Computed values

Calculations on RbCaCl3 in P4/mbm with GGA-PBEsol yield a mean atomic volume of 29 Å³ per atom.
With PET-OMAD-S (machine-learned potential), we obtain for Al2InAs3 in Cm, No. 8 a mean atomic volume of 25 Å³ per atom.
Calculations on PtIrBaS2O4 in C2, No. 5 with r²SCAN yield a mean atomic volume of 18 Å³ per atom.
With PBE0-1/3, we obtain for In2Cu2SeS3 in C2, No. 5 a mean atomic volume of 22 Å³ per atom.
Calculations on IrCrTi2 in Fm-3m, No. 225 with r²SCAN yield a mean atomic volume of 14 Å³ per atom.
With HSE, we obtain for ordered GaSb0.875P0.125 in P3m1, No. 156 a mean atomic volume of 28 Å³ per atom.
Calculations on Y2BaS3 in C2/m, No. 12 with GGA-PBEsol yield a mean atomic volume of 23 Å³ per atom.
With GGA-PBEsol, we obtain for Sc10Sb5As3Se2 in Pm, No. 6 a mean atomic volume of 22 Å³ per atom.